Calculated properties

When orthorhombic Mg2HgS2Se (Imm2) is calculated with SevenNet-0+D3(BJ) (machine-learned potential) (remark: without LO-TO splitting), the highest optical phonon frequency at Γ is 327 cm⁻¹.
We ran DFT (PBEsol) on orthorhombic ZrHf3CN3 (Amm2) and found that its calculated VBM–CBM gap is 0.00 eV.
When orthorhombic ZnTa3 (Pmm2) (lattice parameters set to Hf3Zn values) is calculated with DFT (PBEsol), the density of electronic states g(E) within roughly 0.2 eV on either side of the Fermi level is 0.856 states/eV per atom and the ⟨v_F⟩ is 3.037 10⁵ m/s.
We ran revTPSS on tetragonal Pb2CaSrO6 (P4/mmm) (remark: doubtful: it includes the strain energy of another functional's geometry) and found that its ΔH_f is -1.59 eV/atom.
When monoclinic Zr2Hf4CP5 (Cm) is calculated with MACE-MPA-0 (machine-learned potential) (remark: without LO-TO splitting), the highest optical phonon frequency at Γ is 427 cm⁻¹.
We ran DFT (PBEsol) on ZrTiN2 (P4/mmm) and found that its bulk elastic modulus is 277 GPa.
We ran SevenNet-0 (machine-learned potential) on In2CS (R3m) and found that its ΔH_f is 0.25 eV/atom.
We ran DFT (PBE) on alpha-Ti (P63/mmc) and found that its density of electronic states g(E) within roughly 0.2 eV on either side of the Fermi level is 1.093 states/eV per atom and its ⟨v_F⟩ is 2.709 10⁵ m/s.
We ran DFT-LDA on In2AlSb3 (P3m1) (-2% uniaxial strain along [11-20]) and found that its a-axis lattice constant is 4.471 Å, its unit cell dimension c is 10.96 Å, its ρ_calc is 5.522 g/cm³, its mean nearest-neighbor separation is 2.696 Å, its shortest bond length from In to its first coordination sphere is 2.745 Å and its maximum first-shell bond length around indium is 2.783 Å.
When orthorhombic VAsCl (Amm2) ((100) biaxial strain, ε_∥ = -4.5%, ε_⊥ = 0) is calculated with vdW-DF (remark: doubtful: the cell may not be fully relaxed), the net magnetization is 0.00 μ_B/atom.
We ran r2SCAN meta-GGA on rhombohedral Co3MnLi4O8 (R-3m) (remark: doubtful: the run may have ended in a false, metastable or unconverged electronic or spin state) and found that its net magnetization is 0.87 μ_B/atom.
When orthorhombic GeSc2Se2Te2 (Imm2) (-1% [010] uniaxial strain) is calculated with PET-OMAD-S (machine-learned potential), the mean atomic volume is 25.3 Å³/atom.